Relaxed structures from a DFT study of these cases:
- cleavage on the (10-11) plane of Ti (P63/mmc)
- the (10-11) surface of Ti (P63/mmc); cut between atomic planes 1.86 Å apart

They can include metastable forms, forms that only their symmetry keeps from distorting, and reference structures, such as a clean host or a free molecule. Many lattices were held, and may come from another functional. Learned potentials proposed many of the starting structures, and made any amorphous part.

A slab (14 Ti atoms), relaxed in r2SCAN with the first 2 atoms held:
14
Lattice="2.936 0 0 1.468 5.2891 0 0 0 26.2" pbc="T T F"
Ti 1.468 1.432 12.939
Ti 1.468 4.28 13.31
Ti 1.468 3.041 6.343
Ti 2.936 0.682 6.737
Ti 2.936 4.222 8.461
Ti 1.468 1.807 8.854
Ti 2.936 0.21 10.713
Ti 2.936 3.055 11.077
Ti 2.936 2.657 15.172
Ti 1.468 0.212 15.536
Ti 1.468 3.904 17.395
Ti 2.936 1.489 17.788
Ti 2.936 5.03 19.512
Ti 1.468 2.67 19.905

A slab (14 Ti atoms), relaxed in r2SCAN with the first 4 atoms held:
14
Lattice="2.936 0 0 1.468 5.2891 0 0 0 27.7" pbc="T T F"
Ti 2.936 0.209 12.567
Ti 2.936 3.058 12.939
Ti 1.468 1.432 14.797
Ti 1.468 4.28 15.168
Ti 1.468 0.011 6.647
Ti 1.468 3.174 7.928
Ti 2.936 0.683 8.697
Ti 2.936 4.262 10.313
Ti 1.468 1.88 10.772
Ti 2.936 2.609 16.964
Ti 1.468 0.227 17.422
Ti 1.468 3.806 19.039
Ti 2.936 1.315 19.807
Ti 2.936 4.478 21.088

A slab (14 Ti atoms, net moment 4.7 μB), relaxed in r2SCAN with the first 2 atoms held:
14
Lattice="2.936 0 0 1.468 5.2891 0 0 0 26.2" pbc="T T F"
Ti 1.468 1.432 12.939
Ti 1.468 4.28 13.31
Ti 1.467 3.167 6.354
Ti 2.932 0.639 6.75
Ti 2.935 4.261 8.474
Ti 1.463 1.816 8.81
Ti 2.933 0.23 10.708
Ti 2.933 3.068 11.081
Ti 2.939 2.642 15.17
Ti 1.472 0.195 15.54
Ti 1.472 3.894 17.439
Ti 2.946 1.451 17.776
Ti 2.943 5.07 19.499
Ti 1.486 2.544 19.896
